Computed values

Compound, System, Functional, Remark, Transition-state energy referenced to the vapor-phase reactant [eV]
surface step SiH3OC(CH3)(CHC(CH3)(O))* → acac* + SiH3* on the Ni/Si-terminated NiSi(010) surface (axes b < a < c), acac: acetylacetonate, RPBE//rev-vdW-DF2, -, -0.54
Si2H6(ads) → SiH3SiH2(ads) + H(ads) on Ir(211) with 1.6 nm⁻² of preadsorbed hexafluoroacetylacetonate, "1.82 nm² cell, hfac: hexafluoroacetylacetonate", r2SCAN+rVV10//rev-vdW-DF2, the same calculation in rev-vdW-DF2 missed its lab check on clean surfaces' barriers; any barrier to entering the layer is left out, -0.45
hydrogen loss from adsorbed (CH3)2NNH2 ((CH3)2NNH2* → CH3N(CH2)NH2* + H*) on the Rh(111) slab carrying 1.9 preadsorbed C5H4Me groups per nm², simulation cell of 1.57 nm² in the surface plane, r2SCAN+rVV10//rev-vdW-DF2, the same calculation in rev-vdW-DF2 missed its lab check on clean surfaces' barriers; any barrier to entering the layer is left out; the slab's lower magnetic state isn't used, -0.77
CH3CH(CH3)OH* → CH3C(CH3)OH* + H* on Mo(110) precovered with 1.7 C6H6/nm², simulation cell of 1.75 nm² in the surface plane, optB88-vdW//rev-vdW-DF2, the same calculation in rev-vdW-DF2 missed its lab check on clean surfaces' barriers; any barrier to entering the layer is left out, 0.07